Q: What does r2SCAN+rVV10 give for Se2S (space group P1)?
A: The volume is 29.4 Å³ per atom.

Task: estimate the DFT (r2SCAN) result for GaPt2Ca2Ge3 (space group Cm).
Answer: volume 19.0 Å³ per atom